Computed values

| Crystal | Method | Remark | Migration barrier of the pair of substitutional Co and a vacancy on Ru sites (along [3-1-20]) [eV] | Migration barrier of the pair of substitutional Co and a vacancy on Ru sites (along [-15-40]) [eV] |
|---|---|---|---|---|
| Co diffusion along the Σ7 (0001) twist grain boundary in hcp Ru | RPBE | the same calculation in r2SCAN missed its lab check | 1.52 | 1.52 |